- C10H24Cu2N4O8 (space group #2), at 2 GPa: r2SCAN+D4 (remark: not the ground state) calculated band gap 1.19 eV
- C20H20AsF6O4S12 (space group #2): HSE06+D3(BJ) calculated band gap 0.00 eV
- Ba3Sc4O9 (space group #148), -1% (0001) biaxial strain: DFT (PBEsol) volume 14.0 Å³ per atom
- Ir6GaAl5 (space group #65): r2SCAN meta-GGA volume 13.5 Å³ per atom
- Pt2PdMn3 (space group #156): rMS-RPBEl (remark: not the ground state) density of states within about 0.2 eV of the Fermi level 0.805 states/eV per atom, spin polarisation near the Fermi level -42.01 %, largest spin moment on one atom 3.953 μB
- C14H24N2NiO15P4 (space group #15), at 4 GPa: DD-r2SCANH largest spin moment on one atom 1.791 μB
- TaTiSi (space group P-62m): LAK (remark: doubtful: it includes the strain energy of another functional's geometry) formation energy -0.62 eV per atom
- CSe2 (carbon diselenide) (space group #60): r2SCAN+rVV10 calculated band gap 2.53 eV
- Hf3Ti3CoSeS (space group P-6), -1.6% biaxial strain in the (0001) plane: r2SCAN meta-GGA (remark: doubtful) energy relative to the unstrained cell 6.517 meV/atom
- La2SiO5 (lanthanum monosilicate) (space group #15), +3% (001) biaxial strain: DFT (PBEsol) mean electron effective mass 0.68 electron masses
- Mo2SSe3 (space group #156): DFT-LDA calculated smallest direct gap 1.278 eV
- CaHgGe (space group P4/nmm): SCAN (remark: doubtful: it includes the strain energy of another functional's geometry) formation energy -0.46 eV per atom
- Li2MgSiS4 (space group #82): r2SCAN meta-GGA formation energy -1.36 eV per atom
- Ba6Cr3O14 (space group P3): DFT (PBEsol) volume 16.6 Å³ per atom
- C28H24N2O4S4 (space group #2), at 1 GPa: r2SCAN+D3(BJ) longest distance from C to its first shell of neighbours 1.480 Å
- Cd2Zr3O8 (space group C2/m), +0.5% biaxial strain in the (010) plane: DFT (PBEsol) energy relative to the unstrained cell 0.359 meV/atom, mean in-plane stress, positive in tension 1.078 GPa